DFT results

Crystal & System & Functional & Remark & Result \\
\hline
*SiH3CH3 → *SiH2CH3 + *H on C54-TiSi2(111) (Si-terminated) & - & optB88-vdW//rev-vdW-DF2 & not checked against measurements & energy change of the surface reaction, each species adsorbed on its own -0.31 eV \\
the reaction CCHCCHC* → CCHC* + CHC* on Ru(0001) precovered with 9.8 O per nm² & 1.02 nm² cell & rev-vdW-DF2 & not checked against measurements; the layer rearranges into a higher form than its reference, and a lower one may exist & energy change of the surface reaction, each species adsorbed on its own 0.61 eV \\
the reaction Al(C2H5)2(EtCp)* → Al(C2H5)2* + (EtCp)* on Al/Co-terminated CoAl(110) & - & r2SCAN+rVV10//rev-vdW-DF2 & this method puts whole depositions too far uphill; the slab's lower magnetic state isn't used & energy change of the surface reaction, each species adsorbed on its own 0.26 eV \\
reaction NbCl5* + SiH3* → NbCl4* + SiH3Cl* on the Si-terminated NbSi2(10-12) surface & - & optB88-vdW//rev-vdW-DF2 & this method puts whole depositions too far uphill & energy change of the surface reaction, each species adsorbed on its own 0.09 eV \\
Rh(CH3CH(CH2)CH3)(PF3)2* + H* → Rh(PF3)2* + CH3CH(CH3)CH3* on the Al/Rh-terminated RhAl(110) surface & - & RPBE//rev-vdW-DF2 & this method puts whole depositions too far uphill & energy change of the surface reaction, each species adsorbed on its own -1.31 eV \\
bare (100)-oriented Ge surface reconstructed into a p(2×2) pattern of tilted dimers & reaction SiHCl3 → SiHCl2* + Cl*, lateral cell area: 1.28 nm² & rev-vdW-DF2//r2SCAN+rVV10 & not checked against measurements & energy of the adsorbed products relative to the separated reactants -1.36 eV \\
dissociation of CH3CHCHC* into CH3CCHC* and H* on the Si-terminated HfSi(210) surface (lattice parameters b < c < a) & - & r2SCAN+rVV10//rev-vdW-DF2 & not checked against measurements & energy change of the surface reaction, each species adsorbed on its own 0.06 eV \\
amorphous SiO2 with 4.1 × 10¹⁴ Si-CH3 groups/cm² & etch step (*O)3Si(CH3) + HF(g) + H2O(g) → (*O)2SiF(CH3) + *OH + H2O(g) (HF breaking the Si-O back bond, with H2O as the proton's relay), Si center with bond distances of 1.61, 1.64 and 1.66 Å to O and 1.84 Å to C before reaction, 1.66 Å bond cleaved, 1.45 nm² simulation cell & HSE06-D3(BJ)//r2SCAN+rVV10 & not checked against measurements; may include the release of crowding strain; one patch of a glass that a learned potential made; one site of one small amorphous model & ΔE (separated reactants → separated products) -1.56 eV; final-state energy relative to the separated reactants (products still adsorbed) -2.21 eV \\
O-precovered W(110) (θ = 0.5 ML, threefold hollows, 2×1 structure) & reaction SiMe3(NMe2) → SiMe3* + NMe2* (SiMe3(NMe2) = (dimethylamino)trimethylsilane), lateral cell area: 1.13 nm² & RPBE//r2SCAN+rVV10 & not checked against measurements & energy of the adsorbed products relative to the separated reactants 0.64 eV \\
amorphous Al2O3 surface bearing 7.2 OH groups per nm² & reaction O-H* + AsH3 → O-AsH2* + H2, lateral cell area: 1.11 nm² & optB88-vdW//r2SCAN+rVV10 & not checked against measurements; a product has no bond to the surface, and might desorb; includes a surface proton's move; one patch of a glass that a learned potential made; the slab has a lower form & energy of the adsorbed products relative to the separated reactants 0.15 eV; ΔE_rxn (separated reactants → separated products) 0.29 eV; reaction energy including product desorption, relative to the separated reactants, with the surface annealed -0.07 eV; by-product desorption energy 0.14 eV \\
hydroxylated m-HfO2(-111) (2.3 terminal OH nm⁻², 2.3 bridging OH nm⁻²) & reaction O-H* + ZrCl4 → O-ZrCl3* + HCl (first ligand exchange), 1.31 nm² slab cell & r2SCAN+rVV10 & not checked against measurements & ΔE_rxn from the separated reactants to the separated products -1.77 eV; reaction energy excluding product desorption (separated reactants to adsorbed products) -2.42 eV; product desorption energy 0.65 eV \\
*CCHNHC → *CCHNC + *H over Ni(111) & - & RPBE//rev-vdW-DF2 & not checked against measurements & energy change of the surface reaction, each species adsorbed on its own 0.08 eV \\